DFT results

Zr2As3PS12 (space group Pm, #6) / DFT-LDA / electron effective mass 0.74 m_e
Cd2ZnSeTe2 (space group P3m1, #156), ε_biax = +0.8% in the (10-10) plane / DFT (PBEsol) / cell volume per atom 30.3 Å³/atom
YAgO2 (space group P-6m2, #187), starting from the P-6m2 structure / MACE-MPA-0 (machine-learned potential) / shear modulus (VRH average) 18.90 GPa / Hill Young's modulus EH 53.55 GPa / elastic tensor component C11 110.9 GPa / elastic tensor component C12 96.85 GPa / elastic tensor component C13 89.50 GPa / elastic tensor component C33 231.3 GPa
MoMn2Al8 (space group C2/m, #12) / DFT (PBE) / cell volume per atom 14.3 Å³/atom
InGa2AlAs4 (space group R3m), -3% uniaxial strain along [0001] / DFT (PBE) / theoretical band-gap energy 0.22 eV
ScIn2GaO6 (space group R3, #146) / MACE-MPA-0 (machine-learned potential) / cell volume per atom 12.0 Å³/atom
Rb2SnO2 (space group P212121), -1% biaxial strain in the (001) plane / DFT (PBE) / energy relative to the unstrained structure 0.747 meV per atom / mean in-plane normal stress in the tension-positive convention -0.455 GPa
ordered Ba0.5Ca0.5O (space group P4/mmm, #123) / MACE-MPA-0 (machine-learned potential) / formation energy -2.65 eV/atom
Hf2Zr3N5 (space group R-3m) / PW91 (remark: doubtful: it includes the strain energy of another functional's geometry) / formation energy -1.98 eV/atom
ferroelectric LiTaO3 (space group R3c), +1.5% uniaxial strain along [11-20], other dimensions held / DFT (r2SCAN) / energy relative to the unstrained structure 1.746 meV per atom / σ_uniaxial (tensile > 0) 3.491 GPa
ScGaN2 (space group R-3m) / HSE03 / theoretical band-gap energy 2.45 eV
ordered In0.125Al0.875N (space group P4/mmm, #123) / DFT (PBEsol) / electron effective mass 0.47 m_e
FeNiB2 (space group Amm2), +2.25% shear strain between [001] and [010] / DFT (r2SCAN) / electronic density of states near the Fermi level (within about 0.2 eV) 0.264 states/eV per atom / average Fermi velocity 4.655 10⁵ m/s / spin polarization near EF 18.01 % / max. atomic spin moment ms 1.525 Bohr magnetons
Ca3In2As4 (space group Pnnm, #58), ε_biax = -3% in the (010) plane / DFT (PBEsol) (remark: doubtful) / energy relative to the unstrained structure 16.27 meV per atom
Sc4Al3N7 (space group Cm, #8) / PET-OMat-S (machine-learned potential) / lowest zone-centre optic mode frequency (negative when imaginary) 85.96 cm^-1
D022 titanium trialuminide, ε_biax = +3% in the (001) plane / DFT (PBEsol) / a-axis lattice constant 3.935 Å / c-axis length 8.442 Å / crystallographic density Dx 3.272 g/cc / mean nearest-neighbour distance 2.783 Å / shortest center-to-vertex distance in the Al coordination polyhedron 2.783 Å / distance from Al to its farthest first-shell neighbor 2.886 Å [experiment: unstrained TiAl3 (I4/mmm): density = 3.3 g/cm³; unstrained TiAl3 (TiAl3 type (DO22), I4/mmm): a = 3.85, c = 8.6 Å]